DFT results

Within LAK ΔSCF on r2SCAN geometries, the nearest metal to an H on metal at interstitial H (charge -1) in InGaZnO₄ (amorphous, low density, 4.75 g/cm³) (remark: not checked against measurements; a learned potential made the glass; without the cell's charged background, about 0.2 eV higher per unit of positive charge; most sites include a lasting rearrangement of the glass; most sites probably have a lower form) is found to have a Zn 2p binding energy minus its mean value in the defect-free film (averaged over 7 Zn sites) of -0.22 eV, a lowest Zn 2p binding energy shift among 7 Zn sites with respect to the Zn average in the defect-free film of -0.67 eV and a Zn 2p core-level binding energy shift relative to the Zn average in the defect-free film (maximum over 7 sites where the atom is Zn) of 0.70 eV.